Computed values

We ran PET-OMat-S+D3(BJ) (machine-learned potential) on S incorporated on the Te sublattice (S_{Te}) in Sb3TeSe2 (space group P-3m1) (substituted fraction x = 1/8) and found that its substitution energy is -0.17 eV.

We ran PBE on the (11-20) face of GeSi5 (space group P3m1) (hydrogen-terminated film, 5.8 Å thick) and found that its ionization potential is 4.82 eV.

When a sheet of ordered W0.5Mo0.5Te2 (space group Pmn2_1) (thickness of 2 layers) is calculated with LDA, the density of states within about 0.2 eV of the Fermi level is 0.209 states/eV per atom.

We ran rigid-ion Morse (force field) on the (100) face of rutile GeO2 (space group P4_2/mnm) (8.9 Å slab) and found that its surface energy is 2.10 J/m².

When the (11-20) face of LiYNCl (space group R3m) (7.0 Å slab) is calculated with PBEsol, the electron affinity is 1.68 eV.

When Al2InGaTeSe3 (space group Cm) is calculated with PBE+D3(BJ), the volume is 27.1 Å³ per atom.

We ran PBE+D3(BJ) on a neutral Bi vacancy defect (Vac_{Bi}) (next to 3 Bi and 3 S) in ordered Bi2Se0.5S0.5 (space group P-3m1) (36-atom supercell, referenced to the pure elements) and found that its formation energy is 0.99 eV.

When Pd4Se7S (space group R3) is calculated with PET-OMat-S (machine-learned potential) (remark: doubtful: the cell and its end members may not have kept one structure), the energy of mixing from PdSe2 and PdS2 in the Pa-3 structure is 7.530 meV/atom.

When Ba3Sr3GaBiO2 (space group P-4m2) is calculated with PBE, the computed band gap is 0.00 eV.

When the (11-20) face of ordered AlP0.5As0.5 (space group P3m1) (11.8 Å slab) is calculated with HSE06, the computed band gap is 2.30 eV.

We ran PBEsol on TiIn3O6 (space group R3) and found that its largest spin moment on one atom is 0.241 μB and its energy of mixing from In2O3 and Ti2O3 in the R-3c structure is 44.76 meV/atom.

We ran HSE06@PBE on the (100) face of zhangpeishanite (BaFCl) (8.9 Å slab) and found that its ionization potential is 7.42 eV.